RPBE on r2SCAN geometries gives an Os_{Mo} center in MoC (P-6m2) (remark: not checked against measurements) a defect formation energy of dissolved Os, chemical potentials fixed by bulk Os and bulk Mo of 0.81 eV.